Computed values

## reactant complex (RC) for MoCl<sub>5</sub> + (CH<sub>3</sub>)<sub>3</sub>CNH<sub>2</sub> → Mo((CH<sub>3</sub>)<sub>3</sub>CNH)Cl<sub>4</sub> + HCl (protolysis, gas phase), doublet state
r²SCAN-D4//ωB97X-D3(BJ) results
remark: not checked against measurements
H<sub>rel</sub> (298 K, separated reactants as zero): -110.4 kJ mol⁻¹